We ran r²SCAN on PtAu2MoO6 (space group P2/c) and found that its atomic volume is 14.8 A^3/atom.

When Cs3Ca7Cl2F15 (space group Cmcm) (no spin) is calculated with r²SCAN, the atomic volume is 17.5 A^3/atom.

We ran r²SCAN on MnFe (space group Cmmm) and found that its atomic volume is 12.6 A^3/atom.

We ran r2SCAN+rVV10 on PtSiSb2 (space group P3_1) and found that its atomic volume is 23.0 A^3/atom.

When BiCu(CO3)2 (space group P-1) is calculated with r2SCAN+rVV10, the atomic volume is 13.1 A^3/atom.

We ran r²SCAN on Rb10MoAs14O2S2I2 (space group P1) and found that its atomic volume is 37.4 A^3/atom.

When Ti2Co12P7 (space group P-6) is calculated with r²SCAN, the atomic volume is 11.1 A^3/atom.

We ran r2SCAN+rVV10 on Ag2NbO3 (space group P21/c) and found that its atomic volume is 13.1 A^3/atom.

When Cu2ZnNiO5 (space group Cmmm) is calculated with r2SCAN+U, the atomic volume is 12.8 A^3/atom.

When Ti2MnZnAl4 (space group P4/mmm) is calculated with GGA-PBEsol, the atomic volume is 14.5 A^3/atom.

We ran r2SCAN+rVV10 on YZn3GaBi4 (space group P-3) and found that its atomic volume is 25.7 A^3/atom.

When CuSi2 (space group C2/m) is calculated with r²SCAN, the atomic volume is 16.6 A^3/atom.

When Fe3CoAs4 (space group Pm) is calculated with r²SCAN, the atomic volume is 13.9 A^3/atom.

We ran r²SCAN on HfSn3 (space group Cmmm) and found that its atomic volume is 25.8 A^3/atom.

We ran r2SCAN+rVV10 on LaRuF7 (space group P2/c) and found that its atomic volume is 12.3 A^3/atom.

We ran r²SCAN on ScGaAl2O6 (space group Pna2_1) and found that its atomic volume is 10.1 A^3/atom.